Computed values

Q: What does HSE06 give for Zr on Ga's site in zinc-blende GaP in F-43m (charge +1) (remark: from a small supercell, whose images affect the defect strongly)?
A: The separation between the zirconium atom and each of its 4 nearest phosphorus atoms is 2.51 angstrom and the radial force constant k_r between Zr and each of its 4 nearest P neighbours is 9.2 eV/Å².